| Compound | Case | Theory | Wiberg bond order between gold and the coordinated carboxyl oxygen | Au-OH bond order (Wiberg) |
|---|---|---|---|---|
| [Au(C10H13N2O8)(OH)]3- (solvent: water) | linear, singlet, ligand bound by 1 carboxyl O, protonated at amine N; ligand, in any protonation state: ethylenediaminetetraacetate | ωB97M-V/SMD//B3LYP-D4 with no outer waters | 0.33 | 0.44 |